First-principles data

compound	space group	system	method	result
SmNi₂P₂	Fmmm, no. 69	-	PBEsol+DMFT	largest lasting magnetic moment of any d shell in the paramagnetic regime 0.019 μB; maximum short-time (τ = 0) d-shell moment 0.971 μB; quasiparticle mass renormalisation 1.152
Re₂FeSn₃	Cmmm, no. 65	fixed Mn₂FeSn₃ cell	PBEsol+DMFT	largest lasting magnetic moment of any d shell in the paramagnetic regime 1.723 μB; maximum short-time (τ = 0) d-shell moment 2.211 μB